Simulation summary

| crystal | symmetry | system | functional | remark | result |
|---|---|---|---|---|---|
| Ruddlesden-Popper Ba2ZrS4 | - | valence-band holes | r²SCAN+SOC | The undoped crystal's own electrons and holes change the coefficient by 10 μV/K or more up to 10¹⁹ per cm³ at 900 K, and the second set's often at heavier doping and lower temperature too. Those values, of which some even have their sign reversed, hang on the gap, and on giving electrons and holes the same relaxation time. r2SCAN usually makes a gap too narrow. HSE06 gives these bands a gap of 1.35 eV | absolute Seebeck coefficient S(T = 600 K) at doping level N = 1e+18 cm⁻³ 708 uV/K; absolute Seebeck coefficient S(T = 600 K) at doping level N = 1e+19 cm⁻³ 514 uV/K; absolute Seebeck coefficient S(T = 600 K) at doping level N = 1e+20 cm⁻³ 320 uV/K; absolute Seebeck coefficient S(T = 600 K) at doping level N = 1e+21 cm⁻³ 151 uV/K |
| CaY2IrO6 | P21/c | - | r2SCAN meta-GGA | has imaginary modes | most negative phonon frequency -97 cm^-1; ω_max 676 cm^-1; zone-center wavenumber ν_LO of the highest longitudinal mode 675 cm^-1 |
| GaSiS3 | P-31m | - | r²SCAN and r²SCAN+rVV10 | - | highest longitudinal-optic (LO) polar mode frequency 560 cm^-1 |
| Pt2In3 | P-3m1 | - | PBEsol+SOC | - | temperature coefficient of resistivity at room temperature 0.34 % per K; electrical resistivity at 77 K 2.2 uOhm cm; 8 nm wire resistivity at room temperature along the best of three axes 25 uOhm cm; current-weighted electron mean free path at room temperature 18 nm; Drude relaxation time at room temperature 18 fs; κ_e (Wiedemann–Franz, 300 K) 69 W/(m K) |
| InB5O8(OH)2 | C2 | - | r2SCAN meta-GGA | - | n for E ∥ (θ = 75° from z, φ = 0° from x) 1.703; n for E ∥ (θ = 15° from z, φ = 180° from x) 1.713; n (E ∥ b) 1.756 |
| PdSe6Br2 | P-1 | at 300 K | r²SCAN+rVV10 | - | ω at 50% κ_ph accumulation 31 cm^-1; ω at 90% κ_ph accumulation 90 cm^-1 |
| La3Ga5NbO14 | C2 | - | r2SCAN meta-GGA | - | net spin moment 0.04 Bohr magnetons per atom |
| La2ZrS5 | Pnma | valence-band holes | r²SCAN+SOC | - | maximum S²σ/τ at room temperature 4.6 ×10¹⁰ W/(m K² s); maximum S²σ/τ at 600 K 13 ×10¹⁰ W/(m K² s); maximum S²σ/τ at 900 K 22 ×10¹⁰ W/(m K² s) |